DFT results

r2SCAN predicts that RuNb2TiN4 [P-3m1, No. 164] (lattice parameters set to TiMo2RuN4 values) (remark: doubtful) has a bulk resistivity at room temperature of 115.3 μΩ-cm.
r2SCAN predicts that ZnTaNb6 [I4/mmm, No. 139] (remark: doubtful) has a bulk resistivity at room temperature of 76.6 μΩ-cm.
PBEsol predicts that ZnRhNiTa [I-4m2, No. 119] (remark: doubtful) has a bulk resistivity at room temperature of 45.7 μΩ-cm.
PBEsol gives VTi3C2 [R-3m, No. 166] (lattice parameters set to Ti3TaC2 values) a bulk resistivity at room temperature of 50.2 μΩ-cm.
PBEsol gives InTi2N [R-3m, No. 166] a bulk resistivity at room temperature of 48.9 μΩ-cm.
PBEsol predicts that Rh2ScCa [P4/mmm, No. 123] (lattice parameters set to CaYRh2 values) has a bulk resistivity at room temperature of 4.8 μΩ-cm.
PBEsol gives Zr4CN2 [I-4m2, No. 119] a bulk resistivity at room temperature of 40.1 μΩ-cm.
PBEsol predicts that In3WTi4 [P4/mmm, No. 123] has a bulk resistivity at room temperature of 86.1 μΩ-cm.